r2SCAN gives an O atom (bonded to 3 In; 3.80 Å from the defect) at an O vacancy holding one H (charge +1; as H on metal; the missing O was bonded to 2 In and 1 Zn; nearest metals In at 2.0 Å, In at 2.1 Å, Zn at 2.2 Å, Zn at 3.1 Å and Ga at 3.2 Å) in amorphous InGaZnO4 of low density (5.24 g/cm³) (remark: such values missed their lab check; a learned potential made the glass) a NQCC C_Q for ¹⁷O of 1.96 MHz and a η (EFG) of 0.68.
r2SCAN gives an O atom (bonded to 1 Ga and 2 Zn; 3.00 Å from the defect) at an O vacancy holding one H (charge -1; as H on metal; the missing O was bonded to 2 In and 2 Zn; nearest metals In at 1.3 Å, In at 1.7 Å, In at 2.8 Å, Zn at 3.8 Å and Ga at 3.8 Å) in amorphous In-Ga-Zn oxide (In:Ga:Zn = 3:1:2) (remark: such values missed their lab check; a learned potential made the glass; metals trap two of the electrons, and in HSE06 such forms are almost never as stable as charge +1; the sign means little, as η is near 1) a NQCC C_Q for ¹⁷O of 4.63 MHz and a η (EFG) of 0.95.
r2SCAN with semicore states predicts that an O atom (bonded to 3 In and 1 Ga at 1.98 to 2.32 Å) in amorphous In-Ga oxide (In:Ga = 1:1) (defect-free, quenched sample 1) (remark: such values missed their lab check; a learned potential made the glass) has a NQCC C_Q for ¹⁷O of 2.43 MHz.
HSE06 on r2SCAN geometries predicts that an O atom (bonded to 3 Ga; 2.52 Å from the defect) at an O vacancy (charge +2; the missing O was bonded to 3 Ga; nearest metals Ga at 2.6 Å, Ga at 2.8 Å, Ga at 2.8 Å, Ga at 3.0 Å and Ga at 3.2 Å) in amorphous Ga2O3 (remark: such values missed their lab check; a learned potential made the glass) has a NQCC C_Q for ¹⁷O of 6.30 MHz.
r2SCAN gives an O atom (bonded to 1 Ga and 3 Zn; 2.99 Å from the defect) at interstitial H (charge +1; as a hydroxyl; nearest metals Ga at 2.4 Å, Ga at 2.6 Å, Zn at 2.6 Å, Zn at 2.6 Å and Zn at 2.6 Å) in amorphous Ga-Zn oxide (Ga:Zn = 1:1) (remark: such values missed their lab check; a learned potential made the glass; includes a lasting rearrangement of the glass) a NQCC C_Q for ¹⁷O of 3.44 MHz and a η (EFG) of 0.48.
LAK on r2SCAN geometries predicts that an O atom (bonded to 2 Ga and 1 Zn; 2.83 Å from the defect) at an O vacancy holding one H (charge +1; as H on metal; the missing O was bonded to 1 Ga and 2 Zn; nearest metals Ga at 1.8 Å, Zn at 2.0 Å, Zn at 2.5 Å, Zn at 3.5 Å and Zn at 3.7 Å) in In-Ga-Zn oxide (amorphous, 1:1:2 metal atomic ratio) (remark: such values missed their lab check; a learned potential made the glass) has a NQCC C_Q for ¹⁷O of 5.30 MHz.
HSE06 on r2SCAN geometries predicts that an O atom (bonded to 1 In and 2 Zn; to 2 In and 2 Zn without the defect; 3.34 Å from the defect) at an O vacancy (charge +2; the missing O was bonded to 3 In; nearest metals In at 2.2 Å, In at 2.4 Å, In at 2.6 Å, In at 3.2 Å and Zn at 3.3 Å) in amorphous oxide of In and Zn in the atomic ratio 2:1 (remark: such values missed their lab check; a learned potential made the glass) has a NQCC C_Q for ¹⁷O of 4.43 MHz.
LAK on r2SCAN geometries gives an O atom (bonded to 1 In, 1 Ga and 2 Zn; 3.65 Å from the defect) at an O vacancy (charge +2; the missing O was bonded to 2 In and 2 Zn; nearest metals In at 2.4 Å, Zn at 2.5 Å, Zn at 2.5 Å, In at 2.7 Å and Zn at 3.0 Å) in In-Ga-Zn oxide (amorphous, 5:1:3 metal atomic ratio) (remark: such values missed their lab check; a learned potential made the glass) a NQCC C_Q for ¹⁷O of -2.68 MHz.